DFT results

Formula & Symmetry & Theory & Remark & Result \\
\hline
K2IBr & R-3m & r²SCAN+rVV10 & - & frequency of the highest phonon mode 156 cm^-1; highest Γ-point LO phonon wavenumber 156 cm^-1; first moment of the normalized phonon density of states 88 cm^-1; first-moment Debye temperature 169 K; width of the widest forbidden frequency range between phonon bands 16 cm^-1; zero-point vibrational energy 16.3 meV per atom \\
Zr₅Ir₃ & P6₃/mcm & r2SCAN & - & frequency of the highest phonon mode 284 cm^-1; first moment of the normalized phonon density of states 130 cm^-1; first-moment Debye temperature 250 K; width of the widest forbidden frequency range between phonon bands 0 cm^-1; zero-point vibrational energy 24.2 meV per atom; heat capacity per unit mass at constant volume and 298 K 0.186 J/g·K \\
Na₃GeTe₃ & P2₁/c & r²SCAN+rVV10 & - & frequency of the highest phonon mode 273 cm^-1; first moment of the normalized phonon density of states 113 cm^-1; first-moment Debye temperature 217 K; width of the widest forbidden frequency range between phonon bands 27 cm^-1; zero-point vibrational energy 21.0 meV per atom; heat capacity per unit mass at constant volume and 298 K 0.322 J/g·K \\
TaFeRuGa & F4̄3m & r2SCAN & may be too low, without LO-TO splitting & frequency of the highest phonon mode 301 cm^-1 \\
Na3AsS3 & P213 & r2SCAN & - & frequency of the highest phonon mode 378 cm^-1; highest Γ-point LO phonon wavenumber 377 cm^-1; first moment of the normalized phonon density of states 170 cm^-1; first-moment Debye temperature 326 K; width of the widest forbidden frequency range between phonon bands 80 cm^-1; zero-point vibrational energy 31.6 meV per atom \\
SrPtRuO₆ & P312 & r2SCAN & may be too low, without LO-TO splitting & frequency of the highest phonon mode 666 cm^-1 \\
Ag2MnCr2S6 & C2/m & r2SCAN & - & frequency of the highest phonon mode 401 cm^-1; highest Γ-point LO phonon wavenumber 401 cm^-1; first moment of the normalized phonon density of states 227 cm^-1; first-moment Debye temperature 436 K; width of the widest forbidden frequency range between phonon bands 0 cm^-1; zero-point vibrational energy 42.2 meV per atom \\
La(SeO3)F & P-1 & r2SCAN & - & frequency of the highest phonon mode 877 cm^-1; highest Γ-point LO phonon wavenumber 877 cm^-1; first moment of the normalized phonon density of states 298 cm^-1; first-moment Debye temperature 571 K; width of the widest forbidden frequency range between phonon bands 134 cm^-1; zero-point vibrational energy 55.4 meV per atom \\
CaCu₃Ga₂Sb₂O₁₂ & Pn3̄ & r2SCAN & - & frequency of the highest phonon mode 732 cm^-1; first moment of the normalized phonon density of states 365 cm^-1; first-moment Debye temperature 701 K; width of the widest forbidden frequency range between phonon bands 28 cm^-1; zero-point vibrational energy 68.0 meV per atom; heat capacity per unit mass at constant volume and 298 K 0.470 J/g·K \\
CuPt₃O₈ & R3̄m & r²SCAN+rVV10 & may be too low, without LO-TO splitting & frequency of the highest phonon mode 632 cm^-1 \\
PbErCuSe₃ & Pnma & r2SCAN & - & frequency of the highest phonon mode 203 cm^-1; first moment of the normalized phonon density of states 110 cm^-1; first-moment Debye temperature 212 K; width of the widest forbidden frequency range between phonon bands 0 cm^-1; zero-point vibrational energy 20.5 meV per atom; heat capacity per unit mass at constant volume and 298 K 0.216 J/g·K \\
BaCo₃(P₂O₇)₂ & P2₁/c & r²SCAN+U & - & frequency of the highest phonon mode 1223 cm^-1; highest Γ-point LO phonon wavenumber 1223 cm^-1; first moment of the normalized phonon density of states 478 cm^-1; first-moment Debye temperature 917 K; width of the widest forbidden frequency range between phonon bands 161 cm^-1; zero-point vibrational energy 88.9 meV per atom \\